Calculated properties

transition-state theory on rev-vdW-DF2//r²SCAN+rVV10 gives bis(ethylcyclopentadienyl)ruthenium adsorbed on a full inhibitor layer of acetic acid (bound by AcOH + OH* → C2H3O2* + H2O; 0.7 per nm²) on methyl-functionalized amorphous SiO2 (model of SiOCH) with 2.8 Si-CH3/nm² and 1.4 OH/nm² (1.45 nm² cell, gas at 10 Pa) (remark: not checked against measurements; one patch of a glass that a learned potential made; the slab may have a lower form; with estimated vibrations) a log10 of the equilibrium fractional coverage by the intact molecule, ignoring reactions (250 °C) of -9.2.
HISS predicts that interstitial Ta in diamond cubic silicon (net spin 2 μB at charge +1 and 1 μB at charge 0) (remark: the spin is unsure; from an extrapolated curve; such barriers missed their lab check, and real ones can be far lower) has a classical capture barrier from the configuration-coordinate curves (electron capture at charge +1) of 0.63 eV and a classical capture barrier from the configuration-coordinate curves (hole capture at charge 0) of 2.26 eV.
r²SCAN gives a Ga atom (neighbours O at 1.88, 1.94, 2.02 and 2.05 Å; H at 1.59 Å; nearest metal Ga at 3.02 Å; 1.59 Å from the defect) at an O vacancy holding one H (charge -1; as H on metal; the missing O was bonded to 2 In and 2 Ga; nearest metals Ga at 1.8 Å, Ga at 2.3 Å, In at 2.5 Å, Zn at 3.4 Å and In at 3.5 Å) in amorphous InGaZnO4 (cooled at 270 K/ps) (remark: such values missed their lab check; a learned potential made the glass; the structure isn't a minimum in HSE06; it may ionize in a larger cell; metals trap two of the electrons, and in HSE06 such forms are almost never as stable as charge +1; includes a lasting rearrangement of the glass) a quadrupole coupling C_Q of ⁷¹Ga of -23.7 MHz and a field-gradient asymmetry η of 0.23.
r²SCAN predicts that an O atom (bonded to 1 In, 1 Ga and 1 Zn; 2.75 Å from the defect) at interstitial H (charge -1; as a hydroxyl; nearest metals Zn at 2.4 Å, Zn at 2.5 Å, Ga at 2.5 Å, Zn at 2.8 Å and In at 3.1 Å) in amorphous phase of In-Ga-Zn-O with 1:3:2 cation stoichiometry (remark: such values missed their lab check; a learned potential made the glass; metals trap two of the electrons, and in HSE06 such forms are almost never as stable as charge +1; includes a lasting rearrangement of the glass) has a quadrupole coupling C_Q of ¹⁷O of 5.08 MHz and a field-gradient asymmetry η of 0.17.